DFT results

Nb$_3$WC$_2$ (Cm, No. 8), uniaxial strain ε = -1% along [001] by SCAN → N(E) within ~0.2 eV of E$_F$ 0.405 states/eV per atom
Hf$_2$Zr$_2$CN$_2$ (R3m, No. 160) by rSCAN → N(E) within ~0.2 eV of E$_F$ 0.429 states/eV per atom
TiVSi$_2$ (Pmmm, No. 47) by RPBE → N(E) within ~0.2 eV of E$_F$ 0.687 states/eV per atom
FeSb2 (I4/mcm) by DFT-PBEsol (remark: not the ground state) → N(E) within ~0.2 eV of E$_F$ 0.964 states/eV per atom, spin polarisation in the vicinity of the Fermi level -45.45 %, maximum local spin moment 1.836 μB, ΔE relative to Pnnm 211.8 meV per atom